DFT results

Compound  System  Theory  Remark  N_contacts/A for Zr(film)–Ti(electrode) [per nm²]  Shortest Zr(film)–Ti(electrode) distance [angstrom]  Mean contact distance between the film's zirconium and the electrode's titanium atoms [angstrom]
ferroelectric Pca2_1 ZrO2(001) film sandwiched between Ti-terminated TiN(111) electrodes under short-circuit conditions  8 cation planes thick, rock-salt TiN strained to fit the film, abrupt single-domain model, polarization counted from cubic fluorite, with 1/2 O added and 1/2 H added for each outermost cation at its top interface, polarized toward the top interface, at the interface that the polarization points toward  r²SCAN+rVV10  not checked against measurements; the film reconstructed here  22.5  2.96  3.31